DFT results

## Pd7Te [Fm-3m], Pt_{Pd} center (next to 10 Pd and 2 Te), dopant: Pt, 3.57%
PBEsol results
DOS within ~0.4 eV of E_F: 1.197 states/eV per atom